crystal, theory, remark, Ed for hopping along the lower side of the step edge [eV], "barrier for adatom descent by rolling over the step edge, from the upper-edge site [eV]", "step-descent barrier by exchange, from the upper step edge [eV]"
In monomer at an A step (square microfacet) on Zn(0001), RPBE, the same calculation in r2SCAN+rVV10 missed its lab check on barriers, 0.055, 0.122, 0.066